First-principles data

h-BN (P6₃/mmc), Mg_B–V_N pair, at the measured lattice, charge 0, atom: B with 2 N at 1.42 to 1.46 Å, 1.4 Å from the defect by PBEsol ΔSCF on r2SCAN geometries (remark: such values missed their lab check, which had only other elements) => B 1s core-level shift (CLS) referenced to the ideal bulk crystal 0.06 eV